Calculated properties

the product complex of the gas-phase ligand exchange Cu(acac)2 + Zn(C2H5)2 → Cu(C2H5)(acac) + Zn(C2H5)(acac), doublet; acac: acetylacetonate; ωB97X-D3(BJ); relative entropy at 298 K and 1 bar (vs. separated reactants) -173.9 J/(mol K); O–Zn distance for the extra bond between the two reactants 2.06 angstrom; Mayer bond order for the additional inter-reactant O-Zn bond 0.26; Hirshfeld charge of the first reactant fragment 0.06 e; net spin population on the first reactant fragment 0.70
gaseous NF, name: nitrogen monofluoride; CCSD(T)//ωB97X-D3(BJ) (remark: not checked against measurements); vertical ionisation energy (VIE) 12.57 eV; IE_ad 12.20 eV; electron affinity (adiabatic) 0.20 eV; anion VDE 0.52 eV
cubic ordered In0.75Al0.25As (P-43m), Co at an interstitial site (Co_i), chemically ordered alloy; r2SCAN+rVV10; Bader charge on Co for defect charge state q = +2 0.56 e; Bader charge on Co for defect charge state q = +1 0.29 e
bare Cu(111), reaction RuCp2 → C10H9Ru* + H* (by C-H scission; RuCp2 = bis(cyclopentadienyl)ruthenium), 0.88 nm² cell, gas at 10 Pa; transition-state theory on rev-vdW-DF2//r2SCAN+rVV10 (remark: this method missed its lab check on sticking probabilities); activation energy of the reaction from the adsorbed state, from the local Arrhenius slope at 250 °C 0.89 eV; log k (base 10, k in s⁻¹) for the surface reaction from the adsorbed state at 250 °C 3.7; log10 of the reverse rate constant in s⁻¹ at 250 °C 6.3; log10 of the reactive sticking coefficient at 250 °C -7.7
monoclinic hafnium oxide (P21/c), C at an interstitial site (C_i); HSE06 (remark: a lower state may be missing; a charge may not be stable; this method missed its lab check on levels); emission FWHM at 300 K for hole capture in charge state +1 0.93 eV
shorted parallel-plate capacitor made of (0001)-oriented WZ ZnO and (111)-oriented, niobium-terminated NbN electrodes, t = 8 cation layers, B1 NbN strain-matched to the film, single-domain state; RPBE on r2SCAN+rVV10 geometries (remark: the same calculation in r2SCAN+rVV10 missed its lab check; an interface reacted; carriers spilled into the film in r2SCAN+rVV10, so barriers and fields reflect a pinned band edge, not the interface; includes any change in the interface's bonding); ferroelectric modulation of the electron barrier height (polarisation away from minus towards the electrode) -0.82 eV
amorphous InGaZnO4 (cooled at 3 K/ps), O atom (bonded to 3 Ga; 3.38 Å from the defect) at interstitial H (charge -1; as H on metal; nearest metals Ga at 1.6 Å, Zn at 2.0 Å, Zn at 2.4 Å, Ga at 3.1 Å and Zn at 3.1 Å); HSE06 on r2SCAN geometries (remark: such values missed their lab check; a learned potential made the glass; usually not the lowest form at this charge); ¹⁷O quadrupolar coupling constant C_Q 5.67 MHz
MoSCl2 → MoCl2 + S (gas phase); CCSD(T)//ωB97X-D3(BJ) (remark: not checked against measurements; some of this molecule's thresholds have a large triples correction); D_0 4.68 eV
pristine AlN(10-10), surface N atom (bonded to 3 Al, and to Hf of the adsorbate; level with the adsorbate-free surface's top heavy atom) beside the adsorbed product of the step Hf(NMe2)4 → Hf(NMe2)3* + NMe2*, surface concentration Γ = 1.08 nm⁻²; HSE06 ΔSCF on r2SCAN+rVV10 geometries (remark: its lab check passed, but had no case like this; the product may have lower forms); N 1s core-electron binding energy (CEBE) from the adsorbate-free substrate's vacuum level on a scale anchored to one measured line 400.95 eV; N 1s BE shift from the substrate signal -0.17 eV
L12 Ir3Sc, single-crystalline, specularity parameter p = 0, average over crystal orientations; r2SCAN + spin-orbit coupling + a Boltzmann size-effect model (remark: not checked against measurements; its bulk resistivity comes from a calculation that missed its lab check); ρ_film (5 nm, 295 K) 35.4 uOhm cm; ρ_film (10 nm, 295 K) 31.5 uOhm cm; ρ_film (20 nm, 295 K) 29.7 uOhm cm; ρ_film (50 nm, 295 K) 28.6 uOhm cm
β-gallium oxide (C2/m), Ti at an interstitial site (Ti_i); r2SCAN with HSE06 band edges (remark: a lower state may be missing; less sure for a partly filled d or f shell; an unsure finite-size correction; the host's gap may be too narrow); E(4+/3+) - E_VBM 3.07 eV; E_CBM - E(4+/3+) 1.13 eV; E(3+/2+) - E_VBM 3.33 eV; E_CBM - E(3+/2+) 0.86 eV
low quartz (silica), substitutional P impurity at the Si site (P_Si), charge 0, spin 1/2, about C2 symmetry, nucleus: Si with 4 O at 1.61 Å, 4.63 Å from the atom with the most spin; r2SCAN on HSE06 geometries (remark: this charge is never the stable one; the isotropic part lacks core polarization); isotropic hyperfine constant a(²⁹Si) -0.13 MHz; anisotropic part b of the silicon-29 hyperfine interaction (where A∥ = a + 2b) -0.21 MHz
4H-silicon carbide, C–Al complex (C_i–Al_Si), 4H polytype, charge 0, spin 1/2, on the quasi-cubic site of Si, about Cs symmetry, nucleus: C with 3 Si at 1.85 to 1.86 Å and 1 Al at 1.94 Å, 2.84 Å from the atom with the most spin, mean of 2 alike; PBEsol on HSE06 geometries; carbon-13 contact hyperfine coupling 12.9 MHz; anisotropic ¹³C HFC A_aniso (A∥ = A_iso + 2A_aniso) 1.37 MHz; ∫(ρ↑ − ρ↓) dV over the atom's Voronoi cell 0.013 electrons
the gas-phase reaction SeMePh → SeMe + Ph; ωB97M(2)//PBE0-D3(BJ) (remark: not checked against measurements); enthalpy of bond dissociation at 298 K 318.3 kJ mol⁻¹
the gas-phase dissociation Sn(OMe)3 → Sn(OMe)2 + OCH3; CCSD(T)//ωB97X-D3(BJ) (remark: not checked against measurements); D_0 1.23 eV
diamond cubic silicon (Fd-3m), F–C complex (F_i–C_i), charge 0, spin 1/2, about Cs symmetry, nucleus: Si with 4 Si at 2.34 to 2.36 Å, 3.32 Å from the atom with the most spin, mean of 2 alike; HSE06 (remark: sensitive to the k-mesh; the isotropic part lacks core polarization); isotropic hyperfine constant a(²⁹Si) -28.2 MHz; anisotropic part b of the silicon-29 hyperfine interaction (where A∥ = a + 2b) -4.21 MHz
the Σ41 (910)[001] symmetric tilt grain boundary in fcc Rh; r2SCAN; minimum Rh–Rh separation 2.31 angstrom
a-Al2O3 with an OH site density of 7.2 sites/nm², reaction O-H* + MoCl5 → O-MoCl4* + HCl at a full inhibitor layer of 1,3-diisopropylimidazol-2-ylidene (bound by IiPr → IiPr*; 0.9 per nm²), supercell area 1.11 nm², p_gas = 10 Pa; transition-state theory on optB88-vdW//r2SCAN+rVV10 (remark: not checked against measurements; one patch of a glass that a learned potential made; the slab has a lower form; with estimated vibrations); log10 of the net rate per site in s⁻¹ at 250 °C, ignoring competing reactions 4.1; log10 of the net rate per site in s⁻¹ at 400 °C, ignoring competing reactions 4.1; log10 of the net rate per site in s⁻¹ at 550 °C, ignoring competing reactions 4.0
gaseous BMe3(NMe3); PBE0-D3(BJ); magnitude of the dipole moment 4.47 D; orbital energy of the HOMO -7.29 eV; theoretical ε_LUMO − ε_HOMO 6.91 eV; E_ZPE 631.0 kJ mol⁻¹; standard molar entropy S°_m(298 K) 406 J/(mol K); harmonic vibrational frequency of the most intense IR band 3072 cm^-1
loss of one H atom from adsorbed CHCHCHCHCH to the Ru(0001) surface, leaving CHCHCHCHC* and H*; rev-vdW-DF2; C–H distance in the transition state, breaking bond 1.54 angstrom; TS imaginary mode frequency with a frozen slab (absolute value) 760 cm^-1; total net Bader charge of the adsorbed species in the TS geometry -0.87 e; zero-point energy contribution to the forward activation barrier -0.09 eV
initially bare W(110), after adsorbing 14.2 O per nm², reaction O(g) → O(surface), 0.85 nm² cell; r2SCAN+rVV10 (remark: this method missed its lab check); average reaction energy from zero to this coverage -7.07 eV
gas-phase reaction Al(NCO)3 → Al(NCO)2 + NCO; PBE0-D3(BJ) (remark: not checked against measurements); enthalpy of bond dissociation at 298 K 500.8 kJ mol⁻¹; reaction entropy change at 298 K, 1 bar 170 J/(mol K)
amorphous oxide with a metal composition of In:Ga:Zn = 2:1:1, Ga atom (bonded to 4 O; to 5 O without the defect; 3.55 Å from the defect) at an O vacancy holding two H (charge +2; as one H on metal and a hydroxyl; the missing O was bonded to 2 Ga and 1 Zn; nearest metals Ga at 1.8 Å, Ga at 1.9 Å, Zn at 2.1 Å, Ga at 2.5 Å and Ga at 3.7 Å); HSE06 on r2SCAN geometries (remark: such values missed their lab check; a learned potential made the glass); ⁷¹Ga NMR quadrupolar coupling parameter C_Q 21.0 MHz
hydroxylated m-ZrO2(-111) with 4.5 bridging OH/nm², reaction Ru(dmbd)(CO)3 → Ru(dmbd)(CO)2* + CO (Ru(dmbd)(CO)3 = tricarbonyl(2,3-dimethylbutadiene)ruthenium), supercell area 1.33 nm², p_gas = 10 Pa; transition-state theory on optB88-vdW//r2SCAN+rVV10 (remark: r2SCAN+rVV10 missed its lab check on sticking probabilities); activation energy of the reaction from the adsorbed state, from the local Arrhenius slope at 250 °C 1.36 eV; log k (base 10, k in s⁻¹) for the surface reaction from the adsorbed state at 250 °C -1.1; log10 of the reverse rate constant in s⁻¹ at 250 °C 11.3; log10 of the reactive sticking coefficient at 250 °C -10.5